DFT results

CaVP$_2$O$_7$ [#2]
functional: r2SCAN+U
11 component of the elastic stiffness tensor in Voigt notation: 182 GPa
12 component of the elastic stiffness tensor in Voigt notation: 37.7 GPa
13 component of the elastic stiffness tensor in Voigt notation: 52.1 GPa
22 component of the elastic stiffness tensor in Voigt notation: 221 GPa
23 component of the elastic stiffness tensor in Voigt notation: 37.2 GPa
33 component of the elastic stiffness tensor in Voigt notation: 109 GPa

C$_{12}$H$_{17}$NO$_4$ [#15]
functional: r2SCAN+rVV10
46 component of the elastic stiffness tensor in Voigt notation: -1.2 GPa

beta-SrNH
functional: r²SCAN
11 component of the elastic stiffness tensor in Voigt notation: 118 GPa
12 component of the elastic stiffness tensor in Voigt notation: 37.0 GPa
13 component of the elastic stiffness tensor in Voigt notation: 24.3 GPa
22 component of the elastic stiffness tensor in Voigt notation: 122 GPa
23 component of the elastic stiffness tensor in Voigt notation: 48.4 GPa
33 component of the elastic stiffness tensor in Voigt notation: 65.9 GPa

SrInGe [C2/m]
functional: r²SCAN
46 component of the elastic stiffness tensor in Voigt notation: -1.9 GPa

SrPTe$_3$ [#14]
functional: r2SCAN+rVV10
44 component of the elastic stiffness tensor in Voigt notation: 18.6 GPa
55 component of the elastic stiffness tensor in Voigt notation: 16.6 GPa
66 component of the elastic stiffness tensor in Voigt notation: 12.3 GPa
15 component of the elastic stiffness tensor in Voigt notation: -3.8 GPa
25 component of the elastic stiffness tensor in Voigt notation: 2.4 GPa
35 component of the elastic stiffness tensor in Voigt notation: 3.4 GPa

CsC$_2$N$_5$ [#15]
functional: r²SCAN
11 component of the elastic stiffness tensor in Voigt notation: 27.4 GPa
12 component of the elastic stiffness tensor in Voigt notation: 9.7 GPa
13 component of the elastic stiffness tensor in Voigt notation: 8.5 GPa
22 component of the elastic stiffness tensor in Voigt notation: 49.3 GPa
23 component of the elastic stiffness tensor in Voigt notation: 7.2 GPa
33 component of the elastic stiffness tensor in Voigt notation: 18.2 GPa

Sc8CoAu2 [C2/m]
functional: r²SCAN
46 component of the elastic stiffness tensor in Voigt notation: 2.6 GPa

SrAgSbTe$_3$ [#11]
functional: r2SCAN+rVV10
46 component of the elastic stiffness tensor in Voigt notation: -0.4 GPa

Ba$_2$SnS$_4$ [#33]
functional: r2SCAN+rVV10
11 component of the elastic stiffness tensor in Voigt notation: 67.3 GPa
12 component of the elastic stiffness tensor in Voigt notation: 22.2 GPa
13 component of the elastic stiffness tensor in Voigt notation: 25.8 GPa
22 component of the elastic stiffness tensor in Voigt notation: 47.3 GPa
23 component of the elastic stiffness tensor in Voigt notation: 29.1 GPa
33 component of the elastic stiffness tensor in Voigt notation: 59.1 GPa

AgCu$_3$O$_2$ [#166]
functional: r²SCAN
11 component of the elastic stiffness tensor in Voigt notation: 103 GPa
12 component of the elastic stiffness tensor in Voigt notation: 69.4 GPa
13 component of the elastic stiffness tensor in Voigt notation: 79.3 GPa
33 component of the elastic stiffness tensor in Voigt notation: 98.8 GPa
44 component of the elastic stiffness tensor in Voigt notation: 5.5 GPa
14 component of the elastic stiffness tensor in Voigt notation: -2.1 GPa

PdSc6S4 [Cmcm]
functional: r²SCAN
44 component of the elastic stiffness tensor in Voigt notation: 45.2 GPa
55 component of the elastic stiffness tensor in Voigt notation: 52.9 GPa
66 component of the elastic stiffness tensor in Voigt notation: 76.9 GPa

Ba3CoRu2O9 [Cmcm]
functional: r2SCAN+U
44 component of the elastic stiffness tensor in Voigt notation: 44.3 GPa
55 component of the elastic stiffness tensor in Voigt notation: 39.5 GPa
66 component of the elastic stiffness tensor in Voigt notation: 59.8 GPa

CaPbO$_3$ [#62]
functional: r²SCAN
44 component of the elastic stiffness tensor in Voigt notation: 41.6 GPa
55 component of the elastic stiffness tensor in Voigt notation: 62.2 GPa
66 component of the elastic stiffness tensor in Voigt notation: 65.4 GPa

AgAl5Se8 [C2]
functional: r²SCAN
11 component of the elastic stiffness tensor in Voigt notation: 72.5 GPa
12 component of the elastic stiffness tensor in Voigt notation: 34.0 GPa
13 component of the elastic stiffness tensor in Voigt notation: 15.0 GPa
22 component of the elastic stiffness tensor in Voigt notation: 63.4 GPa
23 component of the elastic stiffness tensor in Voigt notation: 34.2 GPa
33 component of the elastic stiffness tensor in Voigt notation: 72.9 GPa

Ba$_2$Mg$_3$Pt$_2$ [#12]
functional: r²SCAN
11 component of the elastic stiffness tensor in Voigt notation: 65.3 GPa
12 component of the elastic stiffness tensor in Voigt notation: 29.3 GPa
13 component of the elastic stiffness tensor in Voigt notation: 23.9 GPa
22 component of the elastic stiffness tensor in Voigt notation: 75.9 GPa
23 component of the elastic stiffness tensor in Voigt notation: 38.5 GPa
33 component of the elastic stiffness tensor in Voigt notation: 63.0 GPa

Y5Co4 [C2/m]
functional: r²SCAN
11 component of the elastic stiffness tensor in Voigt notation: 65.0 GPa
12 component of the elastic stiffness tensor in Voigt notation: 59.5 GPa
13 component of the elastic stiffness tensor in Voigt notation: 51.8 GPa
22 component of the elastic stiffness tensor in Voigt notation: 104 GPa
23 component of the elastic stiffness tensor in Voigt notation: 52.9 GPa
33 component of the elastic stiffness tensor in Voigt notation: 68.7 GPa

Ni2MnS6 [C2/m]
functional: r2SCAN+rVV10
44 component of the elastic stiffness tensor in Voigt notation: 56.5 GPa
55 component of the elastic stiffness tensor in Voigt notation: 11.4 GPa
66 component of the elastic stiffness tensor in Voigt notation: 7.7 GPa
15 component of the elastic stiffness tensor in Voigt notation: 0.0 GPa
25 component of the elastic stiffness tensor in Voigt notation: 4.1 GPa
35 component of the elastic stiffness tensor in Voigt notation: 20.9 GPa

SrFeSbO5 [C2/c]
functional: r2SCAN+U
remark: elastically unstable
44 component of the elastic stiffness tensor in Voigt notation: 14.1 GPa
55 component of the elastic stiffness tensor in Voigt notation: 74.5 GPa
66 component of the elastic stiffness tensor in Voigt notation: 33.4 GPa
15 component of the elastic stiffness tensor in Voigt notation: 58.0 GPa
25 component of the elastic stiffness tensor in Voigt notation: 11.1 GPa
35 component of the elastic stiffness tensor in Voigt notation: -7.1 GPa

ZrTiO$_4$ [#18]
functional: r²SCAN
44 component of the elastic stiffness tensor in Voigt notation: 74.6 GPa
55 component of the elastic stiffness tensor in Voigt notation: 83.1 GPa
66 component of the elastic stiffness tensor in Voigt notation: 114 GPa

Y$_2$PtSn$_2$ [#12]
functional: r²SCAN
44 component of the elastic stiffness tensor in Voigt notation: 52.9 GPa
55 component of the elastic stiffness tensor in Voigt notation: 37.7 GPa
66 component of the elastic stiffness tensor in Voigt notation: 41.5 GPa
15 component of the elastic stiffness tensor in Voigt notation: -0.6 GPa
25 component of the elastic stiffness tensor in Voigt notation: 12.4 GPa
35 component of the elastic stiffness tensor in Voigt notation: 6.5 GPa

Pd$_3$Pt$_3$Ag$_2$ [#12]
functional: r²SCAN
11 component of the elastic stiffness tensor in Voigt notation: 288 GPa
12 component of the elastic stiffness tensor in Voigt notation: 115 GPa
13 component of the elastic stiffness tensor in Voigt notation: 168 GPa
22 component of the elastic stiffness tensor in Voigt notation: 280 GPa
23 component of the elastic stiffness tensor in Voigt notation: 158 GPa
33 component of the elastic stiffness tensor in Voigt notation: 230 GPa

HgCdTe$_2$ [#156]
functional: r2SCAN+rVV10
11 component of the elastic stiffness tensor in Voigt notation: 60.8 GPa
12 component of the elastic stiffness tensor in Voigt notation: 36.8 GPa
13 component of the elastic stiffness tensor in Voigt notation: 28.9 GPa
33 component of the elastic stiffness tensor in Voigt notation: 72.7 GPa
44 component of the elastic stiffness tensor in Voigt notation: 10.7 GPa
14 component of the elastic stiffness tensor in Voigt notation: 0.2 GPa

C$_4$H$_{10}$CaN$_2$O$_{10}$ [#15]
functional: r2SCAN+rVV10
46 component of the elastic stiffness tensor in Voigt notation: -4.2 GPa

Cs$_2$GeSe$_2$S [#12]
functional: r2SCAN+rVV10
11 component of the elastic stiffness tensor in Voigt notation: 27.3 GPa
12 component of the elastic stiffness tensor in Voigt notation: 3.4 GPa
13 component of the elastic stiffness tensor in Voigt notation: 11.8 GPa
22 component of the elastic stiffness tensor in Voigt notation: 38.8 GPa
23 component of the elastic stiffness tensor in Voigt notation: 6.2 GPa
33 component of the elastic stiffness tensor in Voigt notation: 36.8 GPa